1. a parallel bilayer of CdI2-type CaBr2 with its upper layer shifted 5/12 of the cell's long diagonal from AbC CaB stacking, sites lettered from the bottom, anions in capitals, AbC AbC is at 1/3: r2SCAN+rVV10 (remark: not checked against measurements) interlayer sliding energy measured from the AbC AbC registry 8.35 meV per unit cell, interlayer spacing d (between the facing atomic planes) 3.241 Å